[r2SCAN ΔSCF on r2SCAN+rVV10 geometries] clean RuAl(110) surface, W atom (bonded to 6 F, and to Ru of the surface) of intact adsorbed WF6, adsorbed at a surface density of 1.00 × 10¹⁴ per cm² (remark: not checked against measurements; partly dissociated, with a bond stretched by over 18%; at best metastable, as a reacted form is lower; less sure for a transition metal in a compound): shift in W 4f7/2 core ionisation energy (binding energy plus adsorbate-free surface work function) relative to tungsten attached to 6 F in WF6 gas = -7.12 eV, initial-state component of the W 4f7/2 XPS chemical shift with respect to W coordinated by 6 F in gaseous WF6, after addition of the adsorbate-free substrate's work function = -2.89 eV, screening contribution to the W 4f7/2 binding energy shift with respect to W bound to 6 F in gaseous WF6, with the work function of the adsorbate-free surface added = -4.23 eV
[ωB97X-D3(BJ)] gaseous GeClBr3⁺, doublet, cation of: tribromochlorogermane: Ge–Cl interatomic distance = 2.065 Å, shortest center-to-ligand Ge-Br distance = 2.204 Å, longest Ge(center)–Br(ligand) distance = 2.328 Å, minimum Br-Ge-Br angle = 77 degrees, maximum Br–Ge–Br valence angle = 115 degrees, Br-Ge-Cl bond angle (min.) = 113 degrees
[HSE06 ΔSCF] m-HfO2(001)/a-SiO2 heterostructure, Hf atom (bonded to 6 O at 2.00 to 2.67 Å and 1 H at 2.15 Å; bonded to the added H; 1.2 Å into the monoclinic HfO2 from the interface) at an O vacancy with added 2 H (charge +2; 0.1 Å into the monoclinic HfO2 from the interface) in a stack (remark: atoms' shifts narrowly missed their lab check; one small model of the interface; the frozen core made Hf's shifts 21% too large in test molecules): XPS binding-energy shift of Hf 4f from the same atom's defect-free value = 0.76 eV
[hybrid DFT (HSE06)] nitrogen substituting for oxygen in amorphous InGaZnO4 with a low density of 5.24 g/cm³, O site, first coordination shell in the undefected structure: 2 Ga (1.82, 1.89 Å) + 1 Zn (2.03 Å) (remark: a learned potential made the glass; not checked against measurements, and a related check on crystals missed; a single hole may be bound too weakly; one site in one model): effective electron correlation energy (U) = 0.66 eV
[DFT (r2SCAN)] 4H-SiC(0001), with one OH on each top Si atom, recoil ejection of OH from the surface, T = 0 K, supercell area 0.98 nm², outward normal recoil of the whole OH species, with its O atom 0.41 Å deeper than the topmost atom and 1 O–Si bond to the surface (remark: not checked against measurements): frozen-fragment dissociation energy for loss of neutral OH = 5.79 eV
[DD-PBE0 on r2SCAN+rVV10 geometries] rutile TiO2 supercell (16 formula units) with 1 Hf substituting for Ti, stress-free, space group Fmmm (remark: not checked against measurements): calculated band gap = 3.06 eV
[r2SCAN ΔSCF on r2SCAN+rVV10 geometries] am-SiO2 with a surface OH concentration of 4.1 per nm², Cl atom (in ClHSi; bonded to Si) of the adsorbed product of the step O-H* + O-SiHCl2* → (O)2SiHCl* + HCl (earlier: SiHCl3 binds at O-H and loses Cl as HCl), adsorbed at a surface density of 0.69 × 10¹⁴ per cm² (remark: its lab check passed, but had no case like this; one small patch, and a learned potential made the glass; the surface is metastable, as it has a lower form; the product may have lower forms): EB(Cl 2p3/2) (adsorbate-free surface E_vac = 0, calibrated to one experimental line) = 205.98 eV
[PBE0-D3(BJ)//ωB97X-D3(BJ)] gas-phase HfCl(NH2) fragmenting into Hf(NH2) and atomic chlorine (remark: not checked against measurements; the spin-orbit correction may lower a closed shell slightly too much): bond dissociation energy at 0 K = 5.20 eV
[B3LYP-D4/C-PCM with 12 explicit outer waters] aqueous [Zr(C2O4)2(H2O)4], square antiprismatic, singlet, ligand bound by 4 carboxyl O; ligand, in any protonation state: oxalate: average bond distance between Zr and the carboxyl O of the ligand = 2.195 Å, mean zirconium–oxygen distance for inner-sphere water ligands = 2.254 Å, total number of HBs donated to the outer solvating waters = 8, no. of H-bonds accepted from outer H₂O = 3
[scalar-relativistic PBE0] pair of neutral Ti and As atoms in vacuum, head-on approach along the lowest potential curve found, at the stated c.m. energy (remark: not checked against measurements): distance of closest approach at 1 eV = 1.763 Å, distance of closest approach at 3 eV = 1.682 Å, distance of closest approach at 10 eV = 1.510 Å, distance of closest approach at 30 eV = 1.285 Å, distance of closest approach at 100 eV = 1.017 Å, distance of closest approach at 300 eV = 0.771 Å
[HSE06 + Boltzmann transport with a constant relaxation time] HfPtAl in P-62m, No. 189, structure optimized with r2SCAN (remark: the same calculation in r2SCAN missed its lab check on Hall coefficients for a constant mean free path; so anisotropic that a polycrystal's value can lie far from the mean): 295 K ordinary Hall coeff. (low field, B along a, − for electrons, + for holes) = 5.90 ×10⁻¹⁰ m³/C, ordinary Hall resistivity per unit field ρH/B at 295 K for weak B along c (negative for electron-like conduction) = 12.0 ×10⁻¹⁰ m³/C, orientation-averaged normal Hall coefficient at 295 K (low field, negative for n-type conduction) = 7.95 ×10⁻¹⁰ m³/C
[r2SCAN+rVV10] SiH3(NMe2) adsorbed on fluorinated monoclinic ZrO2(-111), with 18.0 F per nm², non-dissociative adsorption, θ = 0.75 nm⁻² (remark: the surface is metastable, as it has a lower form; a bond of the surface opens): q_ads (Bader, net) = 0.20 e, change in vacuum level on adsorption = -1.09 eV
[r2SCAN-D4//ωB97X-D3(BJ)] reaction CoHCl(g) + e⁻ → CoH⁺(g) + Cl(g) + 2e⁻ (remark: not checked against measurements): thermodynamic threshold (T = 0 K) = 12.15 eV
[LAK on r2SCAN geometries] amorphous In-Ga-Zn-O (In:Ga:Zn = 1:1:2), O atom (neighbours Ga at 1.91 Å (which has 4 O), Zn at 2.00 Å (4 O), In at 2.20 Å (6 O), In at 2.30 Å (4 O); 3.32 Å from the defect) at an O vacancy holding one H (charge 0; as H on metal; the missing O was bonded to 2 In and 2 Zn; nearest metals In at 1.9 Å, Zn at 2.0 Å, Zn at 2.2 Å, In at 2.7 Å and Zn at 3.5 Å) (remark: a learned potential made the glass; this form is never the stable one in HSE06): l = 0 component of the spin population in the atom's PAW augmentation sphere = 0.005 electrons, on-site p spin magnetisation within the PAW radius = 0.041 electrons
[rev-vdW-DF2] lone Pb atom on a substrate-free pristine 1H-TaS2 single layer, at its adsorption site (remark: the same calculation in r2SCAN+rVV10 missed its lab check): distance from the sheet's mid-plane = 3.39 Å
[ωB97M-V//ωB97X-D3(BJ)] the gas-phase dissociation MoCl(NH2) → Mo(NH2) + Cl (remark: not checked against measurements; a structure keeps a stray imaginary mode): bond dissociation energy at 0 K = 4.45 eV